| Formula | Symmetry | System | Functional | Remark | Result |
|---|---|---|---|---|---|
| Ge solute at the Σ3 (112)[1-10] STGB in fcc Rh | - | one solute atom per 0.71 nm² | RPBE | the same calculation in r2SCAN missed its lab check | minimum segregation energy over all sites, relative to a substitutional site in bulk Rh (negative if bound) -0.31 eV |
| amorphous indium gallium oxide with an atomic In:Ga ratio of 3:1 | - | In atom (bonded to 7 O at 2.14 to 2.58 Å), defect-free, quenched sample 5 | r2SCAN with semicore states | such values missed their lab check, which had only other elements; a learned potential made the glass | ¹¹⁵In nuclear quadrupole coupling constant (C_Q) -69 MHz |
| fluorinated monoclinic HfO2(-111), with 18.3 F per nm² | - | reaction Hf* + F* + CH3COOH(g) → Hf(CH3COO)* + HF(g) at a top Hf atom (originally bonded to 6 F; already out on the surface, 6.3 Å from its lattice site), in a rebuilt form of the surface, 1.31 nm² cell | ωB97M-V//r2SCAN+rVV10 | not checked against measurements; the surface has many rebuilt forms, and lower ones may exist; the surface is metastable, as it has a lower form | reaction energy of ligand uptake -0.68 eV |
| free-standing fluorite-type CeO2 (Fm-3m) nanosheet with (111) faces and 6 cation layers | - | 1×2 cell, bare, doped with 2 Y for Ce and 1 O vacancy per 102 Å² cell, dopants in the second cation layer | r2SCAN+rVV10 | not checked against measurements; the k-mesh can miss a band edge | ionisation potential of the dopant-side surface 6.21 eV; ionization energy I of the face farther from the dopants 6.63 eV; surface electron affinity on the side of the slab closer to the dopants 4.22 eV; far-side electron affinity 4.64 eV; calculated band gap E_g (counting any surface states) 1.99 eV |
| amorphous indium gallium oxide with an atomic In:Ga ratio of 1:5 | - | In atom (bonded to 5 O; to 6 O without the defect; 3.22 Å from the defect) at interstitial H (charge +1; as a hydroxyl; nearest metals Ga at 2.4 Å, Ga at 2.5 Å, Ga at 2.9 Å, In at 3.0 Å and Ga at 3.1 Å) | LAK on r2SCAN geometries | such values missed their lab check, which had only other elements; a learned potential made the glass; includes a lasting rearrangement of the glass | ¹¹⁵In nuclear quadrupole coupling constant (C_Q) 313 MHz |
| amorphous AlOF | - | ligand transfer F* + SiCl3(CH3) → Cl* + SiFCl2(CH3), which hands Cl to a top Al atom (originally bonded to 4 F and 2 O), 1.39 nm² cell | RPBE//r2SCAN+rVV10 | r2SCAN+rVV10 missed its lab check on barriers; one site of one small amorphous model; the barrier may be largely the molecule's release from another site; the starting site has a lower form | forward activation barrier starting from the adsorbed reactant 1.51 eV; energy of the transition state relative to the isolated reactants 1.74 eV; E_TS − E_products(ads) 1.63 eV; effective barrier including desorption, defined as the largest rise from any state to a later state 1.74 eV |
| Br loss from adsorbed ScBr3 to give ScBr2* and Br* on the Al/Sc termination of Al3Sc(111) after preadsorption of 8.6 CH3/nm² | - | 1.16 nm² cell | harmonic transition-state theory on RPBE//rev-vdW-DF2 | the layer rearranges into a higher form than its reference, and a lower one may exist; the barrier may be too high, as the path starts above the reactants' lowest state; the saddle has no imaginary mode on a rigid slab; may be too fast, as any rise to the separated fragments isn't counted | log10 of the rate constant of the forward reaction in s⁻¹ at 200 °C -17.2; log10 of the rate constant of the forward reaction in s⁻¹ at 300 °C -12.1; log10 of the rate constant of the forward reaction in s⁻¹ at 400 °C -8.6 |
| Ga_As near the interface of Al2O3-capped, cation-terminated In0.5Ga0.5As(001) | - | 0.7 Å into the In0.5Ga0.5As from interface 2, the lower cation-terminated (001) face of In0.5Ga0.5As against Al2O3, at a site bonded to 2 Ga + 2 In, Fermi level at the VBM of In0.5Ga0.5As, against α-Ga and grey As | HSE06 hybrid DFT | one site in one model; includes a wider rearrangement of the stack; not converged with the cell's size; a hybrid's energy for a metal is a doubtful reference; not checked against measurements | formation energy, charge state 0 1.34 eV |
| first transition state in the aqueous cleavage of the Si-O bond of SiH(CH3)2-OSiH3 (a cluster model of a silylated oxide or low-k film) by HF | - | 3 further explicit waters, etchant at 1 mol/L, associative path; at this point: Si-F forms and 2 H transfers | ωB97M-V/SMD//B3LYP-D4 | - | Si-O Wiberg bond order (bond to the leaving group) 0.50; IAO-derived charge of the silicon center 1.38 e; intrinsic atomic orbital (IAO) charge of the departing oxygen -1.02 e; Wiberg index for the partially formed Si-F bond 0.29 |
| bulk diffusion of Al in Mo | - | - | RPBE | the same calculation in r2SCAN missed its lab check | migration barrier of the Al_Mo–V_Mo complex 1.31 eV |
| polar orthorhombic (Pca21) ZrO2 with S on 1.56% of the anion sites | - | stress-free, Zr32O63S cell, uniform polarization reversal with oxygen crossing the cation planes, through Pbcm | r2SCAN meta-GGA | the same calculation in r2SCAN+rVV10 missed its lab check; real films switch at far lower fields | intrinsic coercive field from the maximum slope of the switching path, forward 13.2 MV/cm; E_c,int from the path's maximum slope, backward direction 13.2 MV/cm |
| zircon-type ZrSiO4 | - | lanthanum on the zirconium site (LaZr), charge +1, spin 1, about C1 symmetry, nucleus: La with 8 O at 2.30 to 2.60 Å, part of the defect, 4.86 Å from the atom with the most spin | PBEsol on HSE06 geometries | the defect's images may have set the spin's place | Voronoi spin population of the atom 0.015 electrons |
| MoP | P-6m2 | N_{i} migration, at the highest saddle for diffusion within the (001) plane, N next to 1 P and 2 Mo | r2SCAN meta-GGA | - | energy ħω of the lower of the two N modes transverse to the diffusion path (frozen lattice) 73 meV; higher N vibrational frequency ħω normal to the jump path in a rigid host lattice 101 meV |
| monoclinic HfO2 | P21/c | vanadium on the hafnium site, charge 0, spin 1/2, about C1 symmetry, nucleus: V with 7 O at 1.84 to 2.34 Å, part of the defect and with the most spin | HSE06 hybrid DFT | not checked against measurements | ⁵¹V nuclear quadrupole coupling constant (NQCC) 10.9 MHz; electric field gradient asymmetry parameter 0.43 |
| bare tetragonal SrTiO3(001), SrO-ended | - | ordered monolayer of the thiol C6H6S (R-SH → RS* + H*, R = phenyl, H* on a surface anion), 3.3 molecules per nm², 1 per cell | rev-vdW-DF2 | - | avg. no. of bonds to substrate 2 per molecule; mean bond length between adsorbate S and surface Sr 3.00 Å |
| GaAs | F-43m | As-site P in the core of the 90° As-core Shockley partial, Burgers vector 1/6⟨112⟩, line along ⟨110⟩, glide plane (111), core structure: glide set, with the double-period reconstruction, one defect per 16.0 Å of line | HSE06 on r2SCAN geometries | the same calculation in r2SCAN missed its lab check in Si | segregation energy to the dislocation for charge state 0, sign chosen so that positive means attraction 0.15 eV |